Calculated properties

Within r²SCAN, Ba9Bi16O34Pb (#1) is found to have a bulk modulus of 39 GPa.

In2O32Zn29 (#38) was studied in r²SCAN, where its bulk modulus equals 152 GPa.

SrGa2P2 (R-3m) was studied in r²SCAN+rVV10, where its bulk modulus equals 69 GPa.

Al2BeN4Si (#82) was studied in r²SCAN, where its bulk modulus equals 222 GPa.

Within r²SCAN+rVV10, Sc2Te3 (C2/m) is found to have a bulk modulus of 35 GPa.

Ba2Ge3Pt3 (#193) was studied in r²SCAN+rVV10, where its bulk modulus equals 74 GPa.

AgK3Se8Sn3 (#125) was studied in r²SCAN+rVV10, where its bulk modulus equals 22 GPa.

Within r²SCAN, Mo2NbTaTc2Ti (#62) is found to have a bulk modulus of 241 GPa.

Be7F2H12 (#145) was studied in r²SCAN, where its bulk modulus equals 28 GPa.

Within r²SCAN, Dy2Ge2O7 (#227) is found to have a bulk modulus of 221 GPa.

CaHfTe6Y2 (#12) was studied in r²SCAN, where its bulk modulus equals 22 GPa.

Within r²SCAN, AgBa2O8P2 (#12) is found to have a bulk modulus of 62 GPa.